First-principles data

Compound	Symmetry	Case	Functional	Remark	Result	observed
wurtzite indium(III) nitride	P6₃mc	neutral In self-interstitial, 36-atom supercell	r²SCAN	-	max. displacement of host atoms 1.048 Å	-
GeMoSi₃W	P4mm	Pb replacing Mo, 1-in-4 replacement	PBE	doubtful: it includes the strain energy of another functional's geometry	ΔE_sub 7.3 eV	-
titanium monosilicide	Cmmm	-	LDA	-	lattice parameter a 3.578 Å; lattice parameter b 4.098 Å; c-axis length 3.768 Å	-
PbCl2-type barium dichloride(001) surface	-	14.0 Å slab	r²SCAN	-	E_vac − E_CBM 1.2 eV	-
Ca₄In₂N	I4₁/amd	neutral In vacancy, relative to the pure elements, supercell of 28 atoms	PBEsol	-	E_f 2.1 eV	-
Ta	Im-3m	(111) surface, 7.6 Å film	LDA	-	electron work function 4.0 eV	work function = 4 eV (single crystal, (111) face, linear temperature fit extrapolated to 0 K, thermionic emission)
MoRu(110) surface	Pm3̄m	6.6 Å slab	r2SCAN+D3(BJ)-ATM	doubtful	surface energy 2.5 J m-2	-
titanium orthosilicate	I4̄	-	PBE	-	lattice parameter a 5.620 Å; c-axis length 7.949 Å	-